Calculated properties

[DFT-HSE06] m-hafnium oxide, In dopant on a Hf site, charge +1, spin 1, about C1 symmetry, nucleus: O with 2 Hf at 2.14 to 2.29 Å and 1 In at 2.21 Å, with the most spin (remark: a lower, rearranged state exists): isotropic ¹⁷O hyperfine constant A_iso = -23.6 MHz, anisotropic part b of the ¹⁷O hyperfine interaction (A∥ = a_iso + 2b) = -61.1 MHz, eQV_zz/h at the ¹⁷O nucleus = -13.9 MHz, asymmetry parameter of the electric-field-gradient (EFG) tensor = 0.17, atomic spin population (Voronoi partitioning) = 0.839 electrons, integrated s spin density inside the atomic PAW sphere = 0.012 electrons
[transition-state theory on r²SCAN+rVV10] clean Ru(0001), reaction [C2H5O]* + HfCp(NMe2)3 → NMe2* + [C2H5O]Hf(C5H5)(NMe2)2 (HfCp(NMe2)3 = (cyclopentadienyl)tris(dimethylamido)hafnium) at a full inhibitor layer of ethanol (bound by EtOH → C2H5O* + ½ H2; 5.7 per nm²), less one molecule per cell,, 1.57 nm² cell, gas at 10 Pa (remark: not checked against measurements; from a constrained structure, not a true saddle; the products lie above the transition state; the separated products may be too high; with estimated vibrations): log10 of the site-normalised net rate (s⁻¹) at 150 °C, parallel reactions not considered = -6.8, log10 of the site-normalised net rate (s⁻¹) at 250 °C, parallel reactions not considered = -6.9, log10 of the site-normalised net rate (s⁻¹) at 350 °C, parallel reactions not considered = -6.9
[DFT-PBEsol] diffusion of the Si self-interstitial along the coincidence interface of tetragonal MoSi2(110) with N-terminated WC-type TaN(0001), matched at 4:9 surface cells, rotated by 0.1°, TaN strained by 2.8% and 2.5% (remark: the same calculation in r2SCAN missed its lab check; an idealized interface): segregation energy referenced to the identical defect in bulk MoSi2 (negative values favor segregation) = -6.52 eV
[optB88-vdW//rev-vdW-DF2] CHCHCHCHCHO + O → CCHCHCHCHO + OH reaction with all species adsorbed on Ni(111) (remark: not checked against measurements): energy change of the surface reaction, each species adsorbed on its own = 0.18 eV
[DFT-r2SCAN] non-crystalline In–Ga–Zn oxide with [In]:[Ga]:[Zn] = 2:2:1, O atom (bonded to 2 In and 1 Ga; 2.70 Å from the defect) at interstitial H (charge -1; as H on metal; nearest metals In at 1.9 Å, In at 2.0 Å, In at 2.2 Å, Zn at 2.9 Å and Ga at 3.2 Å) (remark: such values missed their lab check; a learned potential made the glass; usually not the lowest form at this charge): C_Q(¹⁷O) = 4.74 MHz, EFG tensor asymmetry = 0.11
[rev-vdW-DF2] the reaction CHCC* → CH* + C2* on Co/Si-terminated CoSi(100) (remark: not checked against measurements): energy change of the surface reaction, each species adsorbed on its own = 0.52 eV
[r²SCAN ΔSCF on r²SCAN+rVV10 geometries] silanol-terminated SiO2 (α-cristobalite, (101) face) with 4.9 single ≡Si–OH sites per nm², Si atom (in Cl3Si; bonded to 3 Cl, and to O of the surface) of the adsorbed product of the step O-SiMe3* + SiCl4 → O-SiCl3* + SiMe3Cl (earlier: SiMe3(NMe2) binds at O-H and loses NMe2 as HNMe2), coverage 0.61 per nm² (remark: its lab check passed, but had no case like this; the product may have lower forms): Si 2p3/2 core-electron binding energy (CEBE) from the adsorbate-free substrate's vacuum level on a scale anchored to one measured line = 109.59 eV, Si 2p3/2 relative binding energy (substrate line set to zero) = 0.94 eV, initial-state contribution to the Si 2p3/2 core-level shift relative to the substrate peak = 1.31 eV, ΔBE_final(Si 2p3/2) vs. substrate peak = -0.37 eV
[r²SCAN ΔSCF] α-Al2O3 (space group R-3c), Ge on Al's site next to a vacancy of Al, charge -2, atom: O with 2 Al at 1.80 Å and 1 Ge at 1.85 Å, 1.9 Å from the defect (remark: such values missed their lab check): change in oxygen 1s binding energy from its perfect-crystal value = -1.03 eV, O 1s initial-state CLS vs. defect-free bulk = -0.94 eV, final-state term of the O 1s CLS (referenced to the defect-free bulk) = -0.09 eV
[LAK on r²SCAN geometries] amorphous gallium-zinc oxide (5:1 Ga:Zn), O atom (bonded to 3 Ga; 3.51 Å from the defect) at interstitial H (charge +1; as a hydroxyl; nearest metals Ga at 2.4 Å, Zn at 2.4 Å, Ga at 2.6 Å, Ga at 3.1 Å and Ga at 3.2 Å) (remark: such values missed their lab check; a learned potential made the glass): C_Q(¹⁷O) = 4.95 MHz
[DFT-PBEsol] cation-codoped polar orthorhombic ZrO2 containing Zn (3.12% of cation sites) and Mo (3.12% of cation sites), stress-free, one quasi-random Zr30ZnMoO64 cell, single domain, axis 1 the long one and 3 along the polarization as counted from fluorite (remark: not checked against measurements): stiffness matrix element C44 = 76 GPa, stiffness matrix element C55 = 76 GPa, stiffness matrix element C66 = 105 GPa
[rev-vdW-DF2] Mo(NH2)Cl4* + H* → Mo(NH2)Cl3* + HCl* on the Mo/N-terminated β-Mo2N(001) surface (remark: this method puts whole depositions too far uphill): energy change of the surface reaction, each species adsorbed on its own = 1.29 eV
[scalar-relativistic r²SCAN] Sr–W pair (neutral atoms, isolated), lowest electronic state found, relative to the separate atoms (remark: not checked against measurements; lacks spin-orbit coupling, which matters here): two-body interaction energy at 1.8 Å separation = 6.411 eV, two-body interaction energy at 2 Å separation = 2.770 eV, two-body interaction energy at 2.2 Å separation = 0.988 eV, two-body interaction energy at 2.4 Å separation = 0.182 eV, two-body interaction energy at 2.6 Å separation = -0.452 eV, two-body interaction energy at 2.8 Å separation = -0.868 eV